DFT results

compound, system, functional, remark, average O-Si bond length to the surface [Å], mean fragment charge (Bader) for the largest adsorbed piece of a molecule [e], change in surface dipole moment per simulation cell from the uninhibited surface (positive when its positive end faces outward) [e Å]
"methylated amorphous SiO2 (a model of SiOCH), with 2.8 Si-CH3 and 1.4 OH per nm²", "full inhibitor layer of butanoic acid (bound by nPrCOOH + OH* → C4H7O2* + H2O), 1.45 nm² cell, 0.7 molecules per nm²", r2SCAN+rVV10, another form might fill its gaps; one patch of a glass that a learned potential made; the slab may have a lower form, 1.66, -0.84, 0.27
amorphous Si3N4 with 4.3 NH2 and 4.3 NH per 100 Å² of surface, "full inhibitor layer of methanesulfonic acid (bound by MeSO3H + NH2* → CH3SO3* + NH3), 1.16 nm² cell, 3.4 molecules per nm²", r2SCAN+rVV10, one patch of a glass that a learned potential made; the slab has a lower form, 1.69, -0.88, -0.74
"Si(100)-(2×1), with one H on each dimer atom", "inhibitor layer of acetylacetone (enol) (bound by Hacac + H* → C5H7O2* + H2), 1.18 nm² cell, 0.8 molecules per nm²", r2SCAN+rVV10, this layer may not form, 1.84, -0.96, 0.73